r2SCAN shifted to the HSE06 gap gives Cs2PbTa2O7 in Imm2 a refractive index at 589 nm (along a) of 2.11, a refractive index at 589 nm (along b) of 2.14 and a refractive index at 589 nm (along c) of 2.10. DFT (r2SCAN) gives Zr2TiAuN in P4/mmm (remark: metallic, and in good metals electrons carry most of the heat) a bulk over shear modulus of 1.92, a longitudinal sound speed of 5.74 km/s, a transverse sound speed of 3.18 km/s, a mean sound speed of 3.54 km/s, a Debye temperature of 415 K and a minimum lattice thermal conductivity of 1.0 W/(m K). DFT (r2SCAN) predicts that orthorhombic Zr-Rh-Cu compound ZrRhCu in Cmcm has a mean Bader charge (Zr) of 1.64 e, a mean Bader charge (Rh) of -1.40 e and a mean Bader charge (Cu) of -0.24 e. r2SCAN+rVV10 predicts that tetragonal Sr₂La₄As₃N₂ in I4/mmm has a mean Bader basin volume (Sr) of 21.7 Å³, a mean Bader basin volume (La) of 22.2 Å³, a mean Bader basin volume (As) of 42.3 Å³ and a mean Bader basin volume (N) of 17.5 Å³. DFT (r2SCAN) gives monoclinic K₃Sr(PO₄)₂ in C2/m a field gradient Vzz (Sr) of -3.03 ×10²¹ V/m², a field gradient's asymmetry (Sr) of 0.56, a quadrupole coupling size (Sr) of 22.3 MHz, a highest NQR line (Sr) of 3.62 MHz, a field gradient Vzz (P) of 0.81 ×10²¹ V/m² and a field gradient's asymmetry (P) of 0.19. DFT (r2SCAN) gives orthorhombic Ca₄Cu₃Ge (calcium copper germanide) in Pmm2 a shear modulus of 22.4 GPa, a Young's modulus of 57.2 GPa, a Poisson ratio of 0.27, a density of 3.64 g/cm³, a hydrostatic bulk modulus of 42.0 GPa and a universal anisotropy index of 0.36. DFT (r2SCAN) predicts that orthorhombic Gd-Ni-Hg compound GdNi₂Hg in Pmma has a formation energy of -0.4 eV/atom. DFT (r2SCAN) gives tetragonal Zn-In-Ga compound Zn₂In₂Ga in P4/mbm a plasma frequency of 8.84 eV, a rms Fermi velocity of 12.6 ×10⁵ m/s, a resistivity times mean free path of 8.20 ×10⁻¹⁶ Ω m², a lowest plasma frequency of 8.53 eV, a highest plasma frequency of 8.99 eV and a resistivity times mean free path along best axis of 7.87 ×10⁻¹⁶ Ω m².